Task: estimate the r2SCAN+rVV10 result for rhodium-site iridium (next to 12 Rh) in cubic TaRh<sub>7</sub> intermetallic [Fm-3m, cubic] (1 in every 28 substituted).
Answer: density of electronic states g(E) within roughly 0.4 eV on either side of the Fermi level 0.973 states/eV per atom

Task: estimate the MACE-MPA-0+D3(BJ) (machine-learned potential) result for tetragonal As<sub>4</sub>Be<sub>2</sub>GeSi [I-4, tetragonal].
Answer: cell volume per atom 19.1 Å³ per atom

Task: estimate the DFT-LDA result for hexagonal Cd<sub>3</sub>Y<sub>3</sub>PtCu<sub>2</sub> intermetallic [P-62m, hexagonal].
Answer: density of electronic states g(E) within roughly 0.4 eV on either side of the Fermi level 0.803 states/eV per atom

Task: estimate the hybrid DFT (HSE06) result for Nb substituting for Ta in Ta4AlGe [P4/mcc] (1 in 16).
Answer: substitutional energy -0.07 eV

Task: estimate the DFT (r2SCAN) result for Cd substituting for Al (site 2 of 2) in InAl2B2As5 [Cm] (1 in 6).
Answer: computed energy gap between occupied and unoccupied states 0.000 eV

Q: What does DFT-LDA give for the (100) surface of Ag2GeSTe2 [Cmc21] (19.5 Å film)?
A: The IP is 5.06 eV.

Q: What does DFT (r2SCAN) give for a neutral silver monovacancy (5-fold site) in tetragonal Ba<sub>2</sub>MgAg<sub>3</sub>Sn<sub>4</sub> intermetallic [P-4m2, tetragonal] (30-atom supercell)?
A: The density of electronic states g(E) within roughly 0.4 eV on either side of the Fermi level is 0.450 states/eV per atom.

Q: What does MACE-MPA-0+D3(BJ) (machine-learned potential) give for tin-site germanium in orthorhombic silver iron tin sulfide Ag<sub>2</sub>FeSnS<sub>4</sub> [Fmm2, orthorhombic] (1 in every 4 substituted)?
A: The substitutional energy is 0.30 eV.

Task: estimate the DFT (PBEsol) result for a (110) film of Mg2YAg (about 7 Å thick, with Hg for the outermost Mg).
Answer: mean nearest-neighbour (NN) spacing 2.917 Å, thickness between the outermost atoms 5.343 Å and separation between a replacement atom and the closest atom in the rest of the thin film 2.984 Å

Q: What does DFT (PBEsol) give for the (10-10) face of hexagonal NiCu intermetallic [P6<sub>3</sub>/mmc, hexagonal] (6.4 Å thick)?
A: The surface formation energy is 2.08 J m-2.

Task: estimate the DFT (PBEsol) result for a neutral Pt vacancy (site 4 of 5) in VPt14Ni [P4/mmm] (32-atom cell, from the pure elements).
Answer: energy of formation 1.29 eV

Task: estimate the optB88-vdW result for gallium-site lead (next to 3 As and 1 P) in tetragonal As<sub>7</sub>Ga<sub>8</sub>P [I-42m, tetragonal] (1 in every 16 substituted) (remark: doubtful: it includes the strain energy of another functional's geometry).
Answer: substitutional energy 1.61 eV